First-principles data

We ran DD-r²SCAN on the (Li_Zn + N_O) complex in indium gallium zinc oxide (P2/m) (ordered cations, ground-state configuration in each charge state) (remark: the supercell may bias an open shell's anisotropy; not checked against measurements) and found that its lowest principal value of the elastic dipole (positive if it expands the crystal) (charge +3, Fermi level at the valence band top) is 7.4 eV, its middle principal value of the elastic dipole (positive if it expands the crystal) (charge +3, Fermi level at the valence band top) is 12.2 eV and its highest principal value of the elastic dipole (positive if it expands the crystal) (charge +3, Fermi level at the valence band top) is 22.7 eV.

We ran DFT (PBEsol) on rutile TiO2 with 2 Sc for Ti and 1 O vacancy in 8 formula units (lowest arrangement found, (110) film at +2% biaxial strain, space group Cm, the ideal rutile cell's axes a ≤ b) (remark: the same calculation in r2SCAN+rVV10 missed its lab check; functionals disagree on whether it's polar; for one orientation of the dopants; the cell is polar, so this may be a frozen ferroelectric's response; r2SCAN+rVV10 missed a lab check of how strain shifts anatase's soft mode; undoped rutile TiO2 comes out much too soft) and found that its soft-mode frequency along a is 103 cm-1, its soft-mode frequency along b is 103 cm-1, its soft-mode frequency along c is 196 cm-1, its soft-mode share of the ionic permittivity along a is 0.71, its soft-mode share of the ionic permittivity along b is 0.78 and its soft-mode share of the ionic permittivity along c is 0.28.

We ran ωB97M-V//ωB97X-D3(BJ) on the gas-phase reaction e + Ta(OH) → Ta⁺ + OH + 2e (remark: not checked against measurements; an atom's spin-orbit lowering may be too small) and found that its thermochemical threshold energy at 0 K is 12.39 eV.

When tetrakis(dimethylamido)titanium adsorbed on a full inhibitor layer of bis(dimethylamino)dimethylsilane (bound by SiMe2(NMe2)2 + H* → SiC4H12N* + C2H7N; 2.1 per nm²) on a-SiO₂ (4.1 OH/nm²) (surface cell area 1.45 nm²) is calculated with ωB97M-V//r²SCAN+rVV10 (remark: not checked against measurements; one patch of a glass that a learned potential made; the slab has a lower form), the molecular adsorption energy (negative if bound) is -0.80 eV.

We ran r²SCAN+rVV10 on a free-standing (001) slab of tetragonal (P42/nmc) ZrO₂ with 6 cation layers (clean surfaces, biaxial strain ε = -1.5%, indices of the 3.6 × 3.6 × 5.2 Å bulk cell) (remark: not checked against measurements) and found that its mean bond length of O bound to 2 cations (at the surface) is 2.02 Å, its mean Bader charge of O bound to 2 cations (at the surface) is -1.27 e, its mean bond length of O bound to 4 cations (at the surface) is 2.24 Å and its mean Bader charge of O bound to 4 cations (at the surface) is -1.33 e.

We ran DFT (r2SCAN) on a Nbᵢ center in elemental silicon (lowest-energy structure taken separately for each charge) and found that its relaxation volume (charge +2, Fermi level at the valence band top) is 12.2 Å³, its relaxation volume (charge +2, Fermi level at the conduction band bottom) is 6.6 Å³, its slope of the formation energy with tensile biaxial strain in the (001) plane (charge +2, Fermi level at the valence band top) is -94 meV/% and its slope of the formation energy with tensile strain under uniaxial stress along [110] (charge +2, Fermi level at the valence band top) is -44 meV/%.

We ran DFT (PBEsol) on oxygen diffusion along the (101̄3)[12̄10] symmetric tilt grain boundary in hexagonal close-packed ruthenium (remark: the same calculation in r2SCAN missed its lab check) and found that its energy of the substitutional O above the most stable state of O there is 0.52 eV and its energy of the interstitial O above the most stable state of O there is 0.00 eV.

When the gas-phase dissociative electron attachment e⁻ + tmeda → CH2NMe2⁻ + CH2NMe2 (parent molecule: tetramethylethylenediamine) is calculated with ωB97M-V//ωB97X-D3(BJ) (remark: not checked against measurements), the thermochemical threshold energy at 0 K is 3.30 eV.